Calculated properties

Eu₂KI₅ (space group #14) | r2SCAN+rVV10 | centroid of the occupied I 5p PDOS (E_VBM = 0): -3.81 eV